Calculated properties

crystal & system & theory & remark & work function of the bare surface [eV] \\
\hline
clean Cu(100) single-crystal surface & ordered monolayer of the carboxylic acid C11H5F17O2 (R-COOH → RCOO* + ½ H2, R = 1H,1H,2H,2H-perfluorodecyl), 2.63 molecules/nm², 1 per cell & optB88-vdW on rev-vdW-DF2 geometries & not checked against measurements; noisy by about 0.05 eV & 4.85 \\